Computed values

Task: estimate the r2SCAN result for alpha-Mg2V2O7 [P21/c].
Answer: strongest infrared line 838 cm-1, strongest infrared line's intensity 1414 km/mol, total infrared intensity 8584 km/mol and highest polar longitudinal frequency 1025 cm-1